Calculated properties

adsorbed CO on bare Ru(0001), coverage 0.99 per nm², intact by rev-vdW-DF2 => shortest adsorbate–surface C–Ru distance 1.89 Å
CF adsorbate on a clean RuAl(110) substrate, coverage 1.00 per nm², intact by vdW-DF2 (remark: at best metastable, as a reacted form is lower in r2SCAN+rVV10) => shortest adsorbate–surface C–Ru distance 1.96 Å